Computed values

a-Ti-La-O (cation ratio Ti:La = 87:13) was studied in r²SCAN with HSE06's shift (remark: a learned potential made the glass), where its calculated E_g (Tauc) equals 4.17 eV and its real part of the refractive index at 633 nm equals 2.321. a-Sn-Si-W-O (cation ratio Sn:Si:W = 68:19:13) was studied in r²SCAN with HSE06's shift (remark: a learned potential made the glass), where its calculated E_g (Tauc) equals 3.34 eV and its real part of the refractive index at 633 nm equals 1.947. a-Si-Ba-Al-O (cation ratio Si:Ba:Al = 67:28:5) was studied in r²SCAN with HSE06's shift (remark: a learned potential made the glass), where its calculated E_g (Tauc) equals 6.41 eV and its real part of the refractive index at 633 nm equals 1.607. a-Al-Hf-Sc-O (cation ratio Al:Hf:Sc = 50:29:21) was studied in r²SCAN with HSE06's shift (remark: a learned potential made the glass), where its calculated E_g (Tauc) equals 5.76 eV and its real part of the refractive index at 633 nm equals 1.905. a-Se-Ge-As (25 at.% Ge and 10 at.% As, balance Se) was studied in r²SCAN with HSE06's shift (remark: a learned potential made the glass; this method failed a lab check: Tauc gap, between like materials), where its calculated E_g (Tauc) equals 1.66 eV. Within r²SCAN with HSE06's shift, a-(La₀.₈₈Al₀.₁₂)₂O₃ (remark: a learned potential made the glass) is found to have a calculated E_g (Tauc) of 5.11 eV and a real part of the refractive index at 633 nm of 2.048. a-(Si₀.₈₃Zr₀.₁₇)O₂ was studied in r²SCAN with HSE06's shift (remark: a learned potential made the glass), where its calculated E_g (Tauc) equals 5.98 eV and its real part of the refractive index at 633 nm equals 1.564. Within r²SCAN with HSE06's shift, a-Hf-Sc-La-O (cation ratio Hf:Sc:La = 49:35:16) (remark: a learned potential made the glass) is found to have a calculated E_g (Tauc) of 5.40 eV and a real part of the refractive index at 633 nm of 2.082. amorphous Hf89Sr11 oxide was studied in r²SCAN with HSE06's shift (remark: a learned potential made the glass), where its calculated E_g (Tauc) equals 5.54 eV and its real part of the refractive index at 633 nm equals 2.031. Within r²SCAN with HSE06's shift, a-Al-B-Si-O (cation ratio Al:B:Si = 52:25:23) (remark: a learned potential made the glass) is found to have a calculated E_g (Tauc) of 6.55 eV and a real part of the refractive index at 633 nm of 1.552. a-Si₂₂.₁Al₁₈.₈O₃₂.₅N₂₆.₆ was studied in r²SCAN with HSE06's shift (remark: a learned potential made the glass), where its calculated E_g (Tauc) equals 5.00 eV and its real part of the refractive index at 633 nm equals 1.816. a-Hf-La-Sr-O (cation ratio Hf:La:Sr = 82:13:5) was studied in r²SCAN with HSE06's shift (remark: a learned potential made the glass), where its calculated E_g (Tauc) equals 5.41 eV and its real part of the refractive index at 633 nm equals 2.060. a-S-Sb-Ge (33 at.% Sb and 32 at.% Ge, balance S) was studied in r²SCAN with HSE06's shift (remark: a learned potential made the glass; this method failed a lab check: Tauc gap, between like materials), where its calculated E_g (Tauc) equals 0.531 eV. a-(Hf₀.₇₃Ti₀.₂₇)O₂ was studied in r²SCAN with HSE06's shift (remark: a learned potential made the glass), where its calculated E_g (Tauc) equals 4.28 eV and its real part of the refractive index at 633 nm equals 2.176. Within r²SCAN with HSE06's shift, a-Zr-Al-La-O (cation ratio Zr:Al:La = 86:8:6) (remark: a learned potential made the glass) is found to have a calculated E_g (Tauc) of 5.11 eV and a real part of the refractive index at 633 nm of 2.157. a-Si₃₃.₄Sr₈.₉O₂₁.₉N₃₅.₈ was studied in r²SCAN with HSE06's shift (remark: a learned potential made the glass), where its calculated E_g (Tauc) equals 4.73 eV and its real part of the refractive index at 633 nm equals 1.856.